Simulation summary

We ran r²SCAN on Li7Ca4Bi5 in I-4 and found that its density is 4.55 g/cm³, its energy above competing phases is 113 meV/atom and its cohesive energy is 2.69 eV/atom.
We ran r2SCAN+U+rVV10 on MnNbI6 (manganese niobium iodide) in P312 and found that its energy of formation is -0.65 eV/atom.
When Rb2Pb2O3 (rubidium lead oxide) in P42/nnm is calculated with r2SCAN+rVV10, the net moment is 0.00 μB/atom.
We ran r²SCAN on Ta2BeB6 (tantalum beryllium boride) in P6/mmm and found that its density is 9.35 g/cm³, its energy above competing phases is 157 meV/atom, its cohesive energy is 6.72 eV/atom and its states at Fermi level is 0.18 per eV per atom.
When La3Sb2As in P-3m1 is calculated with r²SCAN, the density is 6.09 g/cm³, the energy above competing phases is 15 meV/atom, the cohesive energy is 4.91 eV/atom and the states at Fermi level is 0.057 per eV per atom.
We ran r2SCAN+rVV10 on rock-salt lanthanum monotelluride and found that its density is 6.56 g/cm³, its energy above competing phases is -109 meV/atom, its cohesive energy is 5.21 eV/atom and its states at Fermi level is 0.69 per eV per atom. Experimentally, LaTe (Fm-3m) has a density of 6.68 g/cm³ (cubic, theoretical density).
We ran r2SCAN, harmonic on lithium tetrafluoroaluminate (LiAlF4) in Cccm and found that its lowest optical phonon at Γ (negative if imaginary) by r2SCAN is -40 cm⁻¹, its highest phonon at Γ without the LO shift by r2SCAN is 692 cm⁻¹, its lowest phonon among the waves that double the cell (negative if imaginary) by r2SCAN is -39 cm⁻¹, its most imaginary phonon (negative, or 0 if there is none) by r2SCAN is -40 cm⁻¹ and its top of the phonon spectrum by r2SCAN is 776 cm⁻¹.
We ran r²SCAN on LaCoAsO in P4/nmm and found that its volume is 17.3 Å³/atom.
When FeCrO4 in P2/c is calculated with r2SCAN+U, the net moment is 0.00 μB/atom.
We ran r2SCAN+rVV10 on manganese(II) telluride (MnTe) in P4/nmm and found that its largest atomic moment is 4.19 μB, its magnetisation is 0.00 T and its lead of parallel spins over the best other order is -340.2 meV per magnetic atom. As measured, MnTe (NiAs type, P63/mmc) has an ordered moment of 5 μB (for Mn).
When MgF2·3H2O in C2/m is calculated with r2SCAN+D3, the volume is 8.5 Å³/atom.
We ran HSE on Al3BC in P63/mmc and found that its calculated band gap is 0.99 eV.